Simulation summary

formula; symmetry; system; experiment; method; result
NbRe2; P-3m1; -; -; GGA-PBE; electronic density of states near the Fermi level (within about 0.2 eV) 0.795 states/eV per atom
CrB-type niobium monoboride; -; -; -; RPBE; heat of formation -0.8 eV/atom
ScNi2Si2; I4/mmm; -; -; GGA-PBEsol; "C33 252.0 GPa; C44 80.14 GPa; Poisson's ratio ν_H in the Hill approximation 0.318; polycrystalline longitudinal sound velocity 6.726 km/s; aggregate shear-wave velocity V_S 3.476 km/s; elastic Debye temperature θ_D 485.8 K"
antifluorite lithium selenide; -; -2% biaxial strain parallel to (111); -; PBE0; computed minimum vertical band gap 5.237 eV
ordered K0.5Li0.5; Pm-3m; -; -; GGA-PBEsol; "ρ 0.860 g/cm3; average distance from each atom to its closest neighbor 3.865 Å; mean bond length at the K site for 8-fold coordination 3.865 Å; mean bond length at the Li site for 8-fold coordination 3.865 Å"
cubic BAs; F-43m; at 12 GPa; BAs (F-43m) at ambient pressure: smallest direct gap = 4.12 eV (298 K, ellipsometry); revPBE; computed minimum vertical band gap 3.387 eV
rutile MgF2; P42/mnm; -2% uniaxial strain along [001]; -; PBEsol+D3; "harmonic average of the effective mass of holes over crystal directions 2.916 mₑ; strain energy per atom 1.986 meV per atom; stress along the uniaxial loading direction (positive for tension) -3.088 GPa"
W2Al3; I4/mmm; -; -; LDA; lowest zone-center optical phonon frequency (negative if imaginary) 113.8 cm^-1
Zr2Ag; I4/mmm; -0.75% biaxial strain parallel to (001); -; PET-OMat-S (machine-learned potential); lowest zone-center optical phonon frequency (negative if imaginary) 110.9 cm^-1
InAl2P3; P3m1; -; -; PET-OMat-S (machine-learned potential); "lattice thermal conductivity (κ_xx + κ_yy + κ_zz)/3 at 300 K 31.08 W/m·K; lattice thermal conductivity κ_⊥ (normal to c) at 300 K 37.69 W/m·K; lattice thermal conductivity κ_L along c at 300 K 17.86 W/m·K; isotopically pure lattice thermal conductivity κ_pure at 300 K, averaged over x, y and z 31.15 W/m·K"
bromellite (beryllium oxide); -; -; -; GLLB-SC; CBM effective mass 0.59 mₑ
defect chalcopyrite zinc indium selenide; -; -; -; GGA-PBEsol; "G_H 18.92 GPa; Hill-averaged Young's modulus 47.95 GPa; C11 48.98 GPa; C12 28.70 GPa; C13 25.87 GPa; C33 50.22 GPa"